Computed values

cubic Ba4GeP4 [P-43n, no. 218]; r2SCAN+rVV10; total magnetic moment per atom 0.00 μ_B/atom
tetragonal BaMg2Sn2 [P4/nmm, no. 129]; r²SCAN; elastic shear modulus 28 GPa; Young's modulus of elasticity 69 GPa
SrBPO5 [P3121], (11-20) surface; r²SCAN; surface energy per unit area 0.72 J/m^2
cubic La3ZrO [Pm-3m, no. 221]; GGA-PBEsol; total magnetic moment per atom 0.00 μ_B/atom
tetragonal MnAlSi [I4mm, no. 107]; r²SCAN; heat of formation -0.29 eV per atom
rhombohedral HfSnO3 [R-3, no. 148]; Boltzmann equation in r2SCAN+rVV10; off-diagonal share of the lattice thermal conductivity at 300 K from r2SCAN Boltzmann transport 1.39 %; average frequency-normalised phonon linewidth at 300 K (Boltzmann transport, r2SCAN) 1.80 %; lattice thermal conductivity (κxx + κyy + κzz)/3 at 300 K (r2SCAN, BTE) 13.07 W/m-K
kyawthuite (BiSbO4); r²SCAN; incompressibility 99 GPa
triclinic MgGaF5(1 0 1) slab [P1, no. 1]; r²SCAN; surface energy per unit area 0.66 J/m^2
tetragonal SiS2 [I-42d]; strained cells' levels (r2SCAN, without spin-orbit coupling); deformation potential constant E1 for electrons 2.7 eV
TlPrTe2 [R-3m]; HSE (remark: 4f levels left out); calculated bandgap energy 1.11 eV
orthorhombic Y2AuAl [Amm2, no. 38]; r²SCAN; total magnetic moment per atom 0.00 μ_B/atom
Sr5Ni2Bi [I4/mcm]; r²SCAN; elastic shear modulus 14 GPa; Young's modulus of elasticity 35 GPa